## β-Ga2O3 (C2/m), F on O's site next to Li on Ga's site, charge +2, spin 3/2, on the Ga site with 4 O at a mean 1.84 Å and the O site with 4 Ga at a mean 2.01 Å, about Cs symmetry, nucleus: Ga with 4 O at 1.82 to 1.89 Å, 3.55 Å from the atom with the most spin, mean of 2 alike
PBEsol on HSE06 geometries results
remark: the ground state is unsure
⁶⁹Ga quadrupolar coupling constant CQ: 19.7 MHz
local spin population from Voronoi analysis: -0.004 electrons

## monoclinic zirconia, Sn_Zr, neutral, 1e20 defects/cm³, axes a < b < c
HSE06 (partly with r2SCAN force constants) + T-matrix and Boltzmann transport results
remark: the same calculation in r2SCAN missed its lab check; the host's anharmonic force constants fit less well than usual
κL along b at 300 K: 10.5 W/m·K

## (2×1) phase of H-capped Si(001), reaction Ga(CH3)3(g) + H* → Ga(CH3)2* + CH4(g) (exchange with a surface group; the two bonds swap partners) at a surface Ge atom next to Si, 2.36 nm² cell
rev-vdW-DF2//r2SCAN+rVV10 results
remark: not checked against measurements
ΔE_ads of the pre-reaction complex (negative when bound): -0.44 eV
reaction energy after byproduct desorption, relative to the separated reactants: -1.15 eV
reaction energy from isolated reactants to adsorbed products (before desorption): -1.29 eV
gaseous product desorption energy: 0.14 eV

## surface-fluorinated wurtzite ZnO(10-10), θ(F) = 11.9 nm⁻², ligand transfer F* + B(CH3)3 → CH3* + BF(CH3)2, which hands CH3 to a top Zn atom (originally bonded to 4 F and 1 O), 1.34 nm² cell
rev-vdW-DF2//r2SCAN+rVV10 results
remark: r2SCAN+rVV10 missed its lab check on barriers; a more strongly bound state lies off this path; the surface is metastable, as it has a lower form
overall barrier including desorption (largest rise from any state to a later one): 0.62 eV